Computed values

r2SCAN+rVV10 predicts that orthorhombic As1 Ba2 (Cmc2₁, no. 36) has an electron mass (along a) of 0.33 m_e, an electron mass (along c) of 0.87 m_e and an electron mass (along b) of 3.7 m_e.
DFT-r2SCAN predicts that Y2Cu7Zn3 (P2/m) has a plasma frequency of 5.62 eV, a rms Fermi velocity of 5.88 ×10⁵ m/s, a resistivity times mean free path of 9.85 ×10⁻¹⁶ Ω m², a lowest plasma frequency of 4.84 eV, a highest plasma frequency of 6.46 eV and a resistivity times mean free path along best axis of 7.75 ×10⁻¹⁶ Ω m².